Crystal & System & Theory & Remark & Result \\
\hline
aqueous Si-O hydrolysis of low-k OSG (cluster model Si(CH3)2(OH)-OH) & 3 additional explicit water molecules, pure water, associative mechanism & PBE0-D3(BJ)/SMD//B3LYP-D4 & this method missed its lab check; the change with temperature is unreliable & log10 of the reaction rate per bond in 1/s from the Eyring equation for pure water at 80 °C -8.3; log10 of the reaction rate per bond in 1/s from the Eyring equation for pure water at 160 °C -6.1 \\
Sn-O bond scission in Sn(OH)3-OSi(OH)3 (Sn silicate cluster model) by aqueous HF in the presence of H3O⁺ & pathway with the new ligand coordinating to the metal first, 3 additional explicit waters, preformed etchant complex at 1 mol/L & LC-ωPBE-D3(BJ)/SMD//B3LYP-D4 & this method missed its lab check; the change with temperature is unreliable; the metal has fewer neighbors than in many solids, so may react far more easily than its film; the metal may hold too few waters; ωB97M-V's barriers on metals are below measured ones; forms with a further bridge, which can be much lower, were left out & log10(k_Eyring/s⁻¹) per bond at 80 °C with 1 mol/L pre-associated etchant 2.4 \\
the aqueous cleavage of the Si-Si bond of SiH(SiH3)2-SiH3 (a cluster model of silicon) by F⁻ & 1 further explicit water, etchant at 1 mol/L, associative path & ωB97M-V/C-PCM//B3LYP-D4 & this method missed its lab check; the change with temperature is unreliable; with so few waters the barrier may be far off & log10(k_Eyring/s⁻¹) per bond at 80 °C with 1 mol/L etchant 1.4 \\
aqueous cleavage of the Si-O bond of Si(OSi(OH)3)2F-OSi(OH)3 (a cluster model of SiO2) by OH⁻ & associative attack at 1 molar etchant, with 3 more water molecules included explicitly & PBE0-D3(BJ)/SMD//B3LYP-D4 & this method missed its lab check; rough, as its top isn't a saddle & log10(k_Eyring/s⁻¹) per bond at 25 °C with 1 mol/L etchant 1.5 \\
OH⁻-mediated Si–O bond scission in the SiO2 model cluster SiF3-OSi(OH)3 in water & associative attack at 1 molar etchant, with 2 more water molecules included explicitly & DLPNO-CCSD(T)/CBS//B3LYP-D4 plus ωB97M-V/SMD solvation & this method missed its lab check; the change with temperature is unreliable & log10(k_Eyring/s⁻¹) per bond at 80 °C with 1 mol/L etchant -0.3 \\
the aqueous cleavage of the In-As bond of In(OH)2(H2O)-AsH2 (a cluster model of InAs) by H2SO4 & 3 further explicit waters, etchant at 1 mol/L, its parts already together, a path on which the metal first binds the new group & PBE0-D3(BJ)/SMD//B3LYP-D4 & this method missed its lab check; the change with temperature is unreliable; the metal has fewer neighbors than in many solids, so may react far more easily than its film; the metal may hold too few waters; ωB97M-V's barriers on metals are below measured ones & log10(k_Eyring/s⁻¹) per bond at 80 °C with 1 mol/L pre-associated etchant -0.1; log10(k_Eyring/s⁻¹) per bond at 160 °C with 1 mol/L pre-associated etchant 2.5 \\
the aqueous cleavage of the Ge-Si bond of Ge(SiH3)(OH)2-SiH3 (a cluster model of SiGe) by water & no further explicit waters, etchant at 1 mol/L, direct path with no adduct & r²SCAN-D4/SMD//B3LYP-D4 & this method missed its lab check; the change with temperature is unreliable; ωB97M-V's barriers for Ge and SiGe are far above those from measured etch rates & log10 of the reaction rate per bond in 1/s from the Eyring equation for pure water at 80 °C -13.6; log10 of the reaction rate per bond in 1/s from the Eyring equation for pure water at 160 °C -9.5 \\
aqueous cleavage of the Si-Sb bond of SiH2(OH)-SbH2 (a cluster model of antimony-doped silicon) by water (helped by NH3) & associative attack at 1 molar etchant, with 3 more water molecules included explicitly & r²SCAN-D4/SMD//B3LYP-D4 & this method missed its lab check; the change with temperature is unreliable & log10(k_Eyring/s⁻¹) per bond at 80 °C with 1 mol/L etchant 4.5 \\
rupture of the silicon–carbon bond of the low-k organosilicate model compound Si(OH)3-CH3 by the OH⁻ anion in an aqueous medium & 1 further explicit water, etchant at 1 mol/L, associative path & ωB97M-V/C-PCM//B3LYP-D4 & this method missed its lab check; the change with temperature is unreliable; B3LYP-D4 and ωB97M-V disagree, so the saddle may be misplaced; with so few waters the barrier may be far off & log10(k_Eyring/s⁻¹) per bond at 80 °C with 1 mol/L etchant -2.9 \\
H3PO4 attack on the Si-O bond of Si((CH2)3NH2)(OH)2-OSiH3 in water (cluster model of a low-k dielectric or a silane monolayer) & associative attack at 1 molar etchant, with 3 more water molecules included explicitly & LC-ωPBE-D3(BJ)/SMD//B3LYP-D4 & this method missed its lab check; the change with temperature is unreliable & log10(k_Eyring/s⁻¹) per bond at 80 °C with 1 mol/L etchant 5.6; log10(k_Eyring/s⁻¹) per bond at 160 °C with 1 mol/L etchant 5.9 \\
aqueous-phase HCl attack that cleaves the Ti–O bond of the Ti-silicate model cluster Ti(OH)3-OSi(OH)3 & pathway with the new ligand coordinating to the metal first, 3 additional explicit waters, preformed etchant complex at 1 mol/L & PBE0-D3(BJ)/SMD//B3LYP-D4 & this method missed its lab check; the change with temperature is unreliable; the metal has fewer neighbors than in many solids, so may react far more easily than its film; the metal may hold too few waters; ωB97M-V's barriers on metals are below measured ones; forms with a further bridge, which can be much lower, were left out & log10(k_Eyring/s⁻¹) per bond at 80 °C with 1 mol/L pre-associated etchant 7.2 \\
Ti-N bond cleavage of TiF3-NH2 by aqueous HO2⁻ with retention of its O-O bond, as a cluster model of the oxidised surface of a nitride of Ti & 3 extra explicit H2O, [etchant] = 1 M, incoming ligand coordinates to the metal first & LC-ωPBE-D3(BJ)/SMD//B3LYP-D4 & this method missed its lab check; the change with temperature is unreliable; the metal has fewer neighbors than in many solids, so may react far more easily than its film; the metal may hold too few waters; ωB97M-V's barriers on metals are below measured ones & log10(k_Eyring/s⁻¹) per bond at 80 °C with 1 mol/L etchant 6.9 \\
OH⁻-mediated Ta–O bond scission in the Ta2O5 model cluster TaO(OH)2-OTaO(OH)2 in water & reactants plus 6 explicit H2O, etchant conc. 1 M, hydrolysis route & PBE0-D3(BJ)/SMD//B3LYP-D4 & this method missed its lab check; the change with temperature is unreliable; the metal has fewer neighbors than in many solids, so may react far more easily than its film; the metal may hold too few waters; ωB97M-V's barriers on metals are below measured ones; forms with a further bridge, which can be much lower, were left out & log10(k_Eyring/s⁻¹) per bond at 80 °C with 1 mol/L etchant 4.6 \\
OH⁻-mediated Ti–O bond scission in the TiO2 model cluster Ti(OH)3-OTi(OH)3 in water & reactants plus 6 explicit H2O, etchant conc. 1 M, hydrolysis route & ωB97M-V/C-PCM//B3LYP-D4 & this method missed its lab check; the change with temperature is unreliable; the metal has fewer neighbors than in many solids, so may react far more easily than its film; the metal may hold too few waters; ωB97M-V's barriers on metals are below measured ones; forms with a further bridge, which can be much lower, were left out & log10(k_Eyring/s⁻¹) per bond at 80 °C with 1 mol/L etchant 7.5 \\
HCl-induced Hf–N bond rupture in the oxidized hafnium nitride surface model HfF3-NHHf(OH)3 under aqueous conditions & pathway with the new ligand coordinating to the metal first, 3 additional explicit waters, preformed etchant complex at 1 mol/L & r²SCAN-D4/SMD//B3LYP-D4 & this method missed its lab check; the change with temperature is unreliable; the metal has fewer neighbors than in many solids, so may react far more easily than its film; the metal may hold too few waters; ωB97M-V's barriers on metals are below measured ones; forms with a further bridge, which can be much lower, were left out & log10(k_Eyring/s⁻¹) per bond at 80 °C with 1 mol/L pre-associated etchant 3.7 \\
the aqueous cleavage of the Si-Si bond of SiH(OH)-SiH2 in the ring SiH(OH)(SiH2)5 (a cluster model of amorphous silicon) by F⁻ & 3 further explicit waters, etchant at 1 mol/L, associative path & r²SCAN-D4/SMD//B3LYP-D4 & this method missed its lab check; the change with temperature is unreliable; rough, as its top isn't a saddle & log10(k_Eyring/s⁻¹) per bond at 80 °C with 1 mol/L etchant 4.5 \\
the aqueous cleavage of the Si-O bond of Si(OH)F2-OH by H3PO4 with H3O⁺ & 3 further explicit waters, etchant at 1 mol/L, its parts already together, associative path & ωB97M-V/C-PCM//B3LYP-D4 & this method missed its lab check; the change with temperature is unreliable & log10(k_Eyring/s⁻¹) per bond at 80 °C with 1 mol/L pre-associated etchant 2.9; log10(k_Eyring/s⁻¹) per bond at 160 °C with 1 mol/L pre-associated etchant 2.7 \\
the aqueous cleavage of the Si-O bond of Si(OH)2F-OSi(OH)3 (a cluster model of SiO2) by acid hydrolysis with H3O⁺ & 1 further explicit water, etchant at 1 mol/L, associative path & LC-ωPBE-D3(BJ)/SMD//B3LYP-D4 & this method missed its lab check; the change with temperature is unreliable; with so few waters the barrier may be far off & log10(k_Eyring/s⁻¹) per bond at 80 °C with 1 mol/L etchant -2.1; log10(k_Eyring/s⁻¹) per bond at 160 °C with 1 mol/L etchant -1.1 \\
scission by aqueous HF2⁻ of the Zr–N bond in a Zr(OH)3-NHZr(OH)3 cluster modeling the oxidized surface of zirconium nitride & 3 extra explicit H2O, [etchant] = 1 M, incoming ligand coordinates to the metal first & LC-ωPBE-D3(BJ)/SMD//B3LYP-D4 & this method missed its lab check; the change with temperature is unreliable; the metal has fewer neighbors than in many solids, so may react far more easily than its film; the metal may hold too few waters; ωB97M-V's barriers on metals are below measured ones; forms with a further bridge, which can be much lower, were left out & log10(k_Eyring/s⁻¹) per bond at 80 °C with 1 mol/L etchant 2.3 \\
aqueous acid attack by H3O⁺ on cluster-modeled SnO2 (Sn(OH)3-OSn(OH)3) with hydrolytic Sn-O bond rupture & reactants plus 4 explicit H2O, etchant conc. 1 M, hydrolysis route & LC-ωPBE-D3(BJ)/SMD//B3LYP-D4 & this method missed its lab check; the change with temperature is unreliable; the metal has fewer neighbors than in many solids, so may react far more easily than its film; the metal may hold too few waters; ωB97M-V's barriers on metals are below measured ones; forms with a further bridge, which can be much lower, were left out & log10(k_Eyring/s⁻¹) per bond at 80 °C with 1 mol/L etchant 5.8 \\
aqueous cleavage of the Si-O bond of Si(C(CH3)3)(CH3)2-OSiH3 (a cluster model of a silylated oxide or low-k film) by F⁻ & associative attack at 1 molar etchant, with 3 more water molecules included explicitly & LC-ωPBE-D3(BJ)/SMD//B3LYP-D4 & this method missed its lab check; the change with temperature is unreliable & log10(k_Eyring/s⁻¹) per bond at 80 °C with 1 mol/L etchant -6.9 \\
HF/HCl-driven Si-O bond-breaking step of Si(OH)2-O within the strained SiO2 model ring Si(OH)2O(SiH2O), in water & extra explicit H2O: 3, etchant: 1 mol/L, preassociated, mechanism: associative & r²SCAN-D4/SMD//B3LYP-D4 & this method missed its lab check; the change with temperature is unreliable & log10(k_Eyring/s⁻¹) per bond at 80 °C with 1 mol/L pre-associated etchant 7.9 \\
the aqueous cleavage of the Si-C bond of Si(OH)3-CH2F (a cluster model of a low-k film, as made or after a plasma) by HF & 3 further explicit waters, etchant at 1 mol/L, associative path & r²SCAN-D4/SMD//B3LYP-D4 & this method missed its lab check; the change with temperature is unreliable & log10(k_Eyring/s⁻¹) per bond at 80 °C with 1 mol/L etchant -8.3 \\
breaking of the Ge-Si bond in a cluster model of SiGe, Ge(SiH3)(OH)2-SiH3, on reaction with HF in the aqueous phase & +1 explicit H2O, [etchant] = 1 M, direct attack, no adduct formed & PBE0-D3(BJ)/SMD//B3LYP-D4 & this method missed its lab check; the change with temperature is unreliable; ωB97M-V's barriers for Ge and SiGe are far above those from measured etch rates & log10(k_Eyring/s⁻¹) per bond at 80 °C with 1 mol/L etchant -16.0 \\